DFT results

When interstitial H in a-InGaZnO₄ cooled at a rate of 270 K ps⁻¹ (sample-averaged) is calculated with r2SCAN (remark: a learned potential made the glass; the activation energy is too high, to judge by measurements), the long-range migration enthalpy E_m from the ground-state site, q = +1 is 1.36 eV.